Calculations on MgNiZn11 (C2/m) with r2SCAN yield a shear modulus of 20.5 GPa, a Young's modulus of elasticity of 57.3 GPa, a Poisson's coefficient ν of 0.40, a theoretical density of 7.09 g/cm³, a hydrostatic bulk modulus of 93.2 GPa and a universal elastic anisotropy index of 4.0.

Calculations on monoclinic Bi2O10STe2 (No. 15) with r2SCAN yield a shear modulus of 23.1 GPa, a Young's modulus of elasticity of 58.1 GPa, a Poisson's coefficient ν of 0.26, a theoretical density of 6.41 g/cm³, a hydrostatic bulk modulus of 38.1 GPa and a universal elastic anisotropy index of 1.8.

With r2SCAN, we obtain for hexagonal AsMgRh (No. 189) a shear modulus of 41.7 GPa, a Young's modulus of elasticity of 113 GPa, a Poisson's coefficient ν of 0.36, a theoretical density of 7.00 g/cm³, a hydrostatic bulk modulus of 132 GPa and a universal elastic anisotropy index of 1.8.

Calculations on rhombohedral CrF6Zn (No. 148) with r2SCAN+U yield a shear modulus of 30.7 GPa, a Young's modulus of elasticity of 70.0 GPa, a Poisson's coefficient ν of 0.14, a theoretical density of 4.02 g/cm³, a hydrostatic bulk modulus of 28.0 GPa and a universal elastic anisotropy index of 2.3.